1. freestanding Hf0.5Zr0.5O2 membrane with (011) faces and 8 cation layers, derived from the polar oIII polymorph (Pca2_1), alternating hafnium and zirconium planes, polar direction c, 1 by 2 cell of area 75 Å² in which the positive face gains 1 OH⁻ and the negative face gains 1 H⁺: r2SCAN+rVV10 (remark: not checked against measurements; sensitive to the arrangement of H) vacuum level offset ΔE_vac (positive polar face minus negative polar face) -0.64 eV